We ran optB88-vdW//rev-vdW-DF2 on Ru(CH3)Cp(CO)2 adsorbed on Ru(0001) precovered with 7.5 NH per nm² (periodic surface cell of 1.59 square nanometres) (remark: the same calculation in rev-vdW-DF2 missed its lab check on clean surfaces; it may split as it lands; the layer has a lower arrangement that the search missed) and found that its coverage-induced change in adsorption energy from the clean surface (positive if weaker) is 0.62 eV.

We ran r²SCAN+rVV10//rev-vdW-DF2 on a chemisorbed H atom on acac-modified Mo(321) (ligand density 2.4 nm⁻²) (1.67 nm² cell, acac: acetylacetonate) (remark: the same calculation in rev-vdW-DF2 missed its lab check on clean surfaces; the clean surface's cell may differ in width) and found that its coverage-induced change in adsorption energy from the clean surface (positive if weaker) is -0.01 eV.